First-principles data

(010) monoclinic FeIr5 surface [Cm], 4.1-Å-thick slab; PBEsol+DMFT; largest persistent d-electron local moment in the paramagnet 2.671 μB; largest instantaneous d-shell magnetic moment 2.870 μB
hexagonal CaY3 [P-6m2], Hf dopant on an Y site (HfY) (next to 12 Y), 1/27 substitution; GGA-PBEsol; ΔE_sub 0.44 eV
(010) orthorhombic Cu2GeSe2Te surface [Imm2], 11.9-Å-thick slab; GGA-PBEsol; calculated band gap 0.00 eV
Cd2ZnS2Te [Imm2], (010) surface, 6.3 Å film; HSE; CBM depth below vacuum 3.74 eV